Within PBEsol, Mn2InGe (space group I4mm) is found to have a lowest optical phonon frequency at Γ (imaginary shown as negative) of 87.16 1/cm.

SrNiAuCd (space group R3m) (+4.5% biaxial strain in the (11-20) plane) was studied in PBEsol, where its lowest optical phonon frequency at Γ (imaginary shown as negative) equals 61.54 1/cm.

Within r2SCAN, Pd5In (space group Cmmm, #65) is found to have a lowest optical phonon frequency at Γ (imaginary shown as negative) of 112.4 1/cm.

Ba2SrMg2Sb4 (space group C2/m, #12) (with the lattice vectors of Ba2SrMg2As4) was studied in PET-OMAD-S (machine-learned potential), where its lowest optical phonon frequency at Γ (imaginary shown as negative) equals 64.07 1/cm.

ordered Al0.5In0.5P0.25As0.25Sb0.5 (space group Fmm2, #42) (uniaxial strain ε = -2% along [100]) was studied in r2SCAN, where its lowest optical phonon frequency at Γ (imaginary shown as negative) equals 63.13 1/cm.

ScPdCoGa (space group F-43m, #216) was studied in PBEsol (remark: not the ground state), where its lowest optical phonon frequency at Γ (imaginary shown as negative) equals 149.0 1/cm.

In3AsS3 (space group Cm) (+4.5% uniaxial strain along [001]) was studied in HSE06, where its lowest optical phonon frequency at Γ (imaginary shown as negative) equals 38.07 1/cm.

Within HSE06, Ti2BC (space group Amm2, #38) is found to have a lowest optical phonon frequency at Γ (imaginary shown as negative) of 309.9 1/cm.